Computed values

Q: What does harmonic transition-state theory on rev-vdW-DF2 give for the elementary step SiClOCH3* → CH3O* + SiCl* over silicon-terminated ZrSi2(021) indexed with c < a < b (remark: this method missed its lab check on barriers; the barrier may be too low, as DFT didn't follow the whole path)?
A: The decadic logarithm of the forward rate coefficient in s⁻¹ at 200 °C is 6.2, the decadic logarithm of the forward rate coefficient in s⁻¹ at 300 °C is 7.2, the decadic logarithm of the forward rate coefficient in s⁻¹ at 400 °C is 7.9 and the common logarithm of the rate constant of the back reaction in s⁻¹ per site, at 300 °C and unit coverages is 0.8.

Q: What does harmonic transition-state theory on rev-vdW-DF2 give for the reaction Si2Cl6* → 2 SiCl3* on Si-terminated CoSi2(111) precovered with 3.6 CO per nm² (A = 1.12 nm²) (remark: this method missed its lab check on clean surfaces' barriers; only an estimate, as no saddle converged; may be too fast, as any rise to the separated fragments isn't counted)?
A: The decadic logarithm of the forward rate coefficient in s⁻¹ at 200 °C is 2.0, the decadic logarithm of the forward rate coefficient in s⁻¹ at 300 °C is 3.8, the decadic logarithm of the forward rate coefficient in s⁻¹ at 400 °C is 5.1 and the log10 of the reactive uptake coefficient at 300 °C, excluding site blocking by the layer is -8.1.

Q: What does harmonic transition-state theory on r²SCAN+rVV10//rev-vdW-DF2 give for the fragmentation of adsorbed Ni(CH3)Cl into NiCl and CH3 adspecies on Al-terminated Ni2Al3(10-11) (remark: the same calculation in rev-vdW-DF2 missed its lab check on barriers; the saddle has no imaginary mode on a rigid slab)?
A: The decadic logarithm of the forward rate coefficient in s⁻¹ at 200 °C is 9.1, the decadic logarithm of the forward rate coefficient in s⁻¹ at 300 °C is 9.7, the decadic logarithm of the forward rate coefficient in s⁻¹ at 400 °C is 10.1 and the common logarithm of the rate constant of the back reaction in s⁻¹ per site, at 300 °C and unit coverages is 6.9.

Q: What does harmonic transition-state theory on rev-vdW-DF2 give for CHC(C)OH* → CHC(C)O* + H* on Ir(100) (remark: this method missed its lab check on barriers)?
A: The decadic logarithm of the forward rate coefficient in s⁻¹ at 200 °C is 0.9, the decadic logarithm of the forward rate coefficient in s⁻¹ at 300 °C is 3.0, the decadic logarithm of the forward rate coefficient in s⁻¹ at 400 °C is 4.5 and the common logarithm of the rate constant of the back reaction in s⁻¹ per site, at 300 °C and unit coverages is 0.9.

Q: What does harmonic transition-state theory on r²SCAN+rVV10//rev-vdW-DF2 give for Ru(acac)3* -> Ru(acac)2* + acac* on Ru(0001), C2H5 precoverage 3.1 per nm² (1.59 nm² cell, acac: acetylacetonate) (remark: the same calculation in rev-vdW-DF2 missed its lab check on clean surfaces' barriers; a lower path may have been missed; only an estimate, as no saddle converged; may be too fast, as any rise to the separated fragments isn't counted)?
A: The decadic logarithm of the forward rate coefficient in s⁻¹ at 200 °C is -3.3, the decadic logarithm of the forward rate coefficient in s⁻¹ at 300 °C is -0.3 and the decadic logarithm of the forward rate coefficient in s⁻¹ at 400 °C is 1.8.

Task: estimate the harmonic transition-state theory on optB88-vdW//rev-vdW-DF2 result for the reaction Al(CH3CH(CH2)CH3)2(hfac)* → Al(CH3CH(CH2)CH3)2* + hfac* on Al/Cu-terminated η2-CuAl(001) (axes b < c < a) (hfac: hexafluoroacetylacetonate) (remark: the same calculation in rev-vdW-DF2 missed its lab check on barriers; only an estimate, as no saddle converged).
Answer: decadic logarithm of the forward rate coefficient in s⁻¹ at 200 °C -0.2, decadic logarithm of the forward rate coefficient in s⁻¹ at 300 °C 2.2, decadic logarithm of the forward rate coefficient in s⁻¹ at 400 °C 3.9, common logarithm of the rate constant of the back reaction in s⁻¹ per site, at 300 °C and unit coverages 7.7 and log10 of the reaction probability per gas-surface collision at 300 °C 0.0

Task: estimate the harmonic transition-state theory on RPBE//rev-vdW-DF2 result for cyclo[C(CH3)(SiCl)CHCHCHCH](ad) → CH3C5H4(ad) + SiCl(ad) on PtSi(011) (Si-terminated, axes b < a < c) (remark: the surface itself rearranges).
Answer: decadic logarithm of the forward rate coefficient in s⁻¹ at 200 °C 8.4, decadic logarithm of the forward rate coefficient in s⁻¹ at 300 °C 9.3 and decadic logarithm of the forward rate coefficient in s⁻¹ at 400 °C 10.0

Q: What does harmonic transition-state theory on rev-vdW-DF2 give for CHCCHCCHC(ads) → CHCCHCCH(ads) + C(ads) on Rh(100) (remark: this method missed its lab check on barriers; the barrier may be too low, as DFT didn't follow the whole path)?
A: The decadic logarithm of the forward rate coefficient in s⁻¹ at 200 °C is 3.3, the decadic logarithm of the forward rate coefficient in s⁻¹ at 300 °C is 5.0, the decadic logarithm of the forward rate coefficient in s⁻¹ at 400 °C is 6.2 and the common logarithm of the rate constant of the back reaction in s⁻¹ per site, at 300 °C and unit coverages is 2.2.

Q: What does harmonic transition-state theory on RPBE//rev-vdW-DF2 give for RuO4* dissociating into RuO3* and O* on Ru/Si-terminated RuSi (CsCl type) (110) precovered with 7.2 CH3 per square nanometre (A = 0.97 nm²) (remark: the surface itself rearranges; an adsorbed state may be short-lived; no saddle, and the path may rise further; may be too fast, as any rise to the separated fragments isn't counted)?
A: The decadic logarithm of the forward rate coefficient in s⁻¹ at 200 °C is 9.2, the decadic logarithm of the forward rate coefficient in s⁻¹ at 300 °C is 9.8 and the decadic logarithm of the forward rate coefficient in s⁻¹ at 400 °C is 10.2.

Task: estimate the harmonic transition-state theory on rev-vdW-DF2 result for the reaction Hf(N(CH3)2)3(Cp)* → Hf(CH3NCH2)(N(CH3)2)2(Cp)* + H* on Si-terminated HfSi(210) (axes b < c < a) (remark: this method missed its lab check on barriers; DFT didn't follow the whole path).
Answer: decadic logarithm of the forward rate coefficient in s⁻¹ at 200 °C 4.5, decadic logarithm of the forward rate coefficient in s⁻¹ at 300 °C 5.8, decadic logarithm of the forward rate coefficient in s⁻¹ at 400 °C 6.7, common logarithm of the rate constant of the back reaction in s⁻¹ per site, at 300 °C and unit coverages 2.9 and log10 of the reaction probability per gas-surface collision at 300 °C -1.3

Q: What does harmonic transition-state theory on optB88-vdW//rev-vdW-DF2 give for CH3OH* → CH2OH* + H* on Mo(110) precovered with 3.6 PF3/nm² (A = 1.12 nm²) (remark: the same calculation in rev-vdW-DF2 missed its lab check on clean surfaces' barriers)?
A: The decadic logarithm of the forward rate coefficient in s⁻¹ at 200 °C is 4.9, the decadic logarithm of the forward rate coefficient in s⁻¹ at 300 °C is 6.2, the decadic logarithm of the forward rate coefficient in s⁻¹ at 400 °C is 7.1 and the common logarithm of the rate constant of the back reaction in s⁻¹ per site, at 300 °C and unit coverages is 2.7.

Task: estimate the harmonic transition-state theory on optB88-vdW//rev-vdW-DF2 result for the reaction HfCp2NCl* → HfCp2Cl* + N* on Hf/N-terminated HfN(100) (remark: the same calculation in rev-vdW-DF2 missed its lab check on barriers; only an estimate, as no saddle converged).
Answer: decadic logarithm of the forward rate coefficient in s⁻¹ at 200 °C -15.7, decadic logarithm of the forward rate coefficient in s⁻¹ at 300 °C -11.0, decadic logarithm of the forward rate coefficient in s⁻¹ at 400 °C -7.7 and common logarithm of the rate constant of the back reaction in s⁻¹ per site, at 300 °C and unit coverages 4.4

Task: estimate the harmonic transition-state theory on RPBE//rev-vdW-DF2 result for the reaction Ni(EtCp)2* → Ni(EtCp)* + (EtCp)* on Al/Ni-terminated NiAl(110) precovered with 11.0 H per nm² (A = 1.64 nm²) (remark: may be too fast, as any rise to the separated fragments isn't counted; the reactant is unbound in this method, so this means little).
Answer: decadic logarithm of the forward rate coefficient in s⁻¹ at 200 °C -1.7, decadic logarithm of the forward rate coefficient in s⁻¹ at 300 °C 0.6 and decadic logarithm of the forward rate coefficient in s⁻¹ at 400 °C 2.2

Q: What does harmonic transition-state theory on rev-vdW-DF2 give for the reaction Ni(CH2CHCH2)(Cp)* → Ni(CH2CHCH)(Cp)* + H* on Ni/Si-terminated NiSi(111) precovered with 2.6 Si per nm² (1.16 nm² cell) (remark: this method missed its lab check on clean surfaces' barriers; may be too fast, as any rise to the separated fragments isn't counted)?
A: The decadic logarithm of the forward rate coefficient in s⁻¹ at 200 °C is 1.8, the decadic logarithm of the forward rate coefficient in s⁻¹ at 300 °C is 3.8 and the decadic logarithm of the forward rate coefficient in s⁻¹ at 400 °C is 5.2.

Task: estimate the harmonic transition-state theory on rev-vdW-DF2 result for the reaction Zr(C2H5)Cp2Cl* → ZrCp2Cl* + C2H5* on Al-terminated D023-ZrAl3(110) (remark: this method missed its lab check on barriers).
Answer: decadic logarithm of the forward rate coefficient in s⁻¹ at 200 °C 9.2, decadic logarithm of the forward rate coefficient in s⁻¹ at 300 °C 9.8, decadic logarithm of the forward rate coefficient in s⁻¹ at 400 °C 10.1 and common logarithm of the rate constant of the back reaction in s⁻¹ per site, at 300 °C and unit coverages 2.8

Task: estimate the harmonic transition-state theory on r²SCAN+rVV10//rev-vdW-DF2 result for SiHF3* → SiHF2* + F* on Pt(111) (remark: the same calculation in rev-vdW-DF2 missed its lab check on barriers; it probably has a faster way to split; DFT didn't follow the whole path).
Answer: decadic logarithm of the forward rate coefficient in s⁻¹ at 200 °C 1.3, decadic logarithm of the forward rate coefficient in s⁻¹ at 300 °C 3.1, decadic logarithm of the forward rate coefficient in s⁻¹ at 400 °C 4.3, common logarithm of the rate constant of the back reaction in s⁻¹ per site, at 300 °C and unit coverages 11.8 and log10 of the reaction probability per gas-surface collision at 300 °C -9.4

Task: estimate the harmonic transition-state theory on optB88-vdW//rev-vdW-DF2 result for the reaction SiH2I2* → SiH2I* + I* on Si-terminated NiSi2(111) precovered with 5.2 CH2CHCH2 per nm² (1.15 nm² cell) (remark: the same calculation in rev-vdW-DF2 missed its lab check on clean surfaces' barriers; the surface itself rearranges; the layer has a lower arrangement that the search missed; the barrier may be too high, as the path starts above the reactants' lowest state; the layer rearranges into a higher form than its reference, and a lower one may exist; the search may have missed a lower arrangement of the layer; only an estimate, as no saddle converged).
Answer: decadic logarithm of the forward rate coefficient in s⁻¹ at 200 °C -6.4, decadic logarithm of the forward rate coefficient in s⁻¹ at 300 °C -3.0, decadic logarithm of the forward rate coefficient in s⁻¹ at 400 °C -0.7 and common logarithm of the rate constant of the back reaction in s⁻¹ per site, at 300 °C and unit coverages -2.5

Task: estimate the harmonic transition-state theory on RPBE//rev-vdW-DF2 result for the H dissociation step AlH(N(CH3)2)(ad) → Al(N(CH3)2)(ad) + H(ad) on the Al/Ru-terminated RuAl(110) slab.
Answer: decadic logarithm of the forward rate coefficient in s⁻¹ at 200 °C 11.8, decadic logarithm of the forward rate coefficient in s⁻¹ at 300 °C 12.1 and decadic logarithm of the forward rate coefficient in s⁻¹ at 400 °C 12.3

Q: What does harmonic transition-state theory on rev-vdW-DF2 give for the Langmuir–Hinshelwood reaction between Mo(NH2)Br3* and H* giving Mo(NH2)Br2* and HBr* on Mo/N-terminated beta-Mo2N(001) (remark: this method missed its lab check on barriers; the path's real top is probably higher; only an estimate, as no saddle converged)?
A: The log10 of the forward rate constant in site⁻¹ s⁻¹ at 200 °C and unit coverages is -15.8, the log10 of the forward rate constant in site⁻¹ s⁻¹ at 300 °C and unit coverages is -11.0, the log10 of the forward rate constant in site⁻¹ s⁻¹ at 400 °C and unit coverages is -7.6 and the common logarithm of the rate constant of the back reaction in s⁻¹ per site, at 300 °C and unit coverages is 7.9.

Task: estimate the harmonic transition-state theory on optB88-vdW//rev-vdW-DF2 result for the elementary step CH3* → CH2* + H* at the Si/Ti-terminated (0001) surface of Ti5Si3 (remark: the same calculation in rev-vdW-DF2 missed its lab check on barriers; the program warned about an electronic state).
Answer: decadic logarithm of the forward rate coefficient in s⁻¹ at 200 °C 2.8, decadic logarithm of the forward rate coefficient in s⁻¹ at 300 °C 4.7, decadic logarithm of the forward rate coefficient in s⁻¹ at 400 °C 6.1 and common logarithm of the rate constant of the back reaction in s⁻¹ per site, at 300 °C and unit coverages -2.1

Task: estimate the harmonic transition-state theory on rev-vdW-DF2 result for the reaction Mo((CH3)3CN)2(N(CH3)2)2* → Mo(CH3C(CH2)(CH3)N)((CH3)3CN)(N(CH3)2)2* + H* on Mo/Si-terminated tetragonal MoSi2(110) (remark: this method missed its lab check on barriers).
Answer: decadic logarithm of the forward rate coefficient in s⁻¹ at 200 °C 4.9, decadic logarithm of the forward rate coefficient in s⁻¹ at 300 °C 6.2, decadic logarithm of the forward rate coefficient in s⁻¹ at 400 °C 7.2, common logarithm of the rate constant of the back reaction in s⁻¹ per site, at 300 °C and unit coverages 4.8 and log10 of the reaction probability per gas-surface collision at 300 °C 0.0

Task: estimate the harmonic transition-state theory on RPBE//rev-vdW-DF2 result for the reaction Cu(cyclo[CCHCHCHCH])(P(CH3)3)* → Cu(P(CH3)3)* + cyclo[CCHCHCHCH]* on Al-terminated θ-CuAl2(001) (remark: no saddle, as the path falls straight to the products).
Answer: decadic logarithm of the forward rate coefficient in s⁻¹ at 200 °C 10.7, decadic logarithm of the forward rate coefficient in s⁻¹ at 300 °C 10.9, decadic logarithm of the forward rate coefficient in s⁻¹ at 400 °C 11.1 and common logarithm of the rate constant of the back reaction in s⁻¹ per site, at 300 °C and unit coverages 3.5

Q: What does harmonic transition-state theory on r²SCAN+rVV10//rev-vdW-DF2 give for the reaction Sc(MeCp)3* → Sc(MeCp)2* + (MeCp)* on Al/Sc-terminated Al3Sc(111) precovered with 6.9 H per nm² (A = 2.03 nm²) (remark: the same calculation in rev-vdW-DF2 missed its lab check on clean surfaces' barriers; the surface itself rearranges; the barrier may be too high, as the path starts above the reactants' lowest state; the search may have missed a lower arrangement of the layer; no saddle was found on the path; may be too fast, as any rise to the separated fragments isn't counted)?
A: The decadic logarithm of the forward rate coefficient in s⁻¹ at 200 °C is 7.5, the decadic logarithm of the forward rate coefficient in s⁻¹ at 300 °C is 8.6 and the decadic logarithm of the forward rate coefficient in s⁻¹ at 400 °C is 9.3.

Q: What does harmonic transition-state theory on r²SCAN+rVV10//rev-vdW-DF2 give for the decomposition of AlH(CH3)2* to Al(CH3)2* + H* over Al/Ir-terminated IrAl(110) in the presence of coadsorbed CH3 (7.8 nm⁻²) (A = 1.02 nm²) (remark: the same calculation in rev-vdW-DF2 missed its lab check on clean surfaces' barriers; an adsorbed state may be short-lived; the surface itself rearranges; the layer rearranges into a higher form than its reference, and a lower one may exist)?
A: The decadic logarithm of the forward rate coefficient in s⁻¹ at 200 °C is 5.3, the decadic logarithm of the forward rate coefficient in s⁻¹ at 300 °C is 6.2, the decadic logarithm of the forward rate coefficient in s⁻¹ at 400 °C is 6.9 and the common logarithm of the rate constant of the back reaction in s⁻¹ per site, at 300 °C and unit coverages is 0.3.